First-principles data

- WNbTaC3 (P3m1, trigonal), biaxially strained by -0.5% in the (0001) plane: PET-OMat-S (machine-learned potential) elastic strain energy 0.843 meV atom⁻¹, half-trace of the in-plane stress tensor (compression negative) -2.472 GPa
- t-Se, biaxially strained by +3.6% in the (11-20) plane: PBE+D3(BJ) elastic strain energy 13.67 meV atom⁻¹, half-trace of the in-plane stress tensor (compression negative) 2.431 GPa
- InScN2 (P-3m1, trigonal), uniaxial strain ∥ [0001]: -1.2%: PET-MAD-S 1.6 (machine-learned potential) elastic strain energy 1.812 meV atom⁻¹, uniaxial stress σ (positive in tension) -4.160 GPa
- In2Sc2YN5 (Imm2, orthorhombic), uniaxial strain ∥ [100]: +1%: PBE elastic strain energy 1.159 meV atom⁻¹, uniaxial stress σ (positive in tension) 2.877 GPa
- Zn2CdTe3 (I-4m2, tetragonal), under +4.5% shear between [001] and [110]: LDA elastic strain energy 3.907 meV atom⁻¹, shear stress σ_s 1.011 GPa
- Cd4SSe2Te (P3m1, trigonal), biaxially strained by -1.5% in the (0001) plane: PBE elastic strain energy 3.468 meV atom⁻¹, half-trace of the in-plane stress tensor (compression negative) -1.152 GPa
- γ-Si3N4, biaxially strained by -1.6% in the (110) plane: PBEsol elastic strain energy 10.74 meV atom⁻¹, half-trace of the in-plane stress tensor (compression negative) -13.06 GPa
- Ru3IrO8 (P2/m), +1.5% shear strain between [100] and [001]: GFN1-xTB (tight binding) elastic strain energy 0.675 meV atom⁻¹, shear stress σ_s 1.588 GPa
- PbZrO3 (Cmcm), +1.6% uniaxial strain along [100]: r2SCAN elastic strain energy 2.448 meV atom⁻¹, uniaxial stress σ (positive in tension) 3.638 GPa
- GeBi2Te4, freestanding sheet, biaxial strain ε_∥ = +2%: PBEsol elastic strain energy 5.732 meV atom⁻¹, average in-plane stress (tensile positive) 1.928 N/m
- Sn3GeSi2N8 (Pm), -3.6% biaxial strain in the (001) plane: PBEsol elastic strain energy 21.96 meV atom⁻¹, half-trace of the in-plane stress tensor (compression negative) -7.466 GPa
- Re3B (Cmcm), -2.25% biaxial strain in the (001) plane, other dimensions held: CHGNet 0.3.0 (machine-learned potential) elastic strain energy 30.91 meV atom⁻¹, half-trace of the in-plane stress tensor (compression negative) -18.65 GPa
- Ga2CdGeN4 (I-4, tetragonal), biaxially strained by -1.5% in the (001) plane: PBEsol elastic strain energy 4.070 meV atom⁻¹, half-trace of the in-plane stress tensor (compression negative) -3.549 GPa
- Ga3AsP2O12 (C2, monoclinic), biaxially strained by -0.8% in the (100) plane: r2SCAN elastic strain energy 0.436 meV atom⁻¹, half-trace of the in-plane stress tensor (compression negative) -0.658 GPa
- Bi3Se4 (R-3m), -0.8% uniaxial strain along [1-100]: PBE+D3(BJ) (remark: doubtful) elastic strain energy -0.162 meV atom⁻¹
- Sn3GeTe3Se (R3m, rhombohedral), biaxially strained by -3% in the (0001) plane: PET-OMat-S (machine-learned potential) elastic strain energy 6.831 meV atom⁻¹, half-trace of the in-plane stress tensor (compression negative) -1.204 GPa